DFT results

triclinic Fe4O11P2 (P-1, #2) / TM (remark: not the ground state) / calculated VBM–CBM gap: 0.2 eV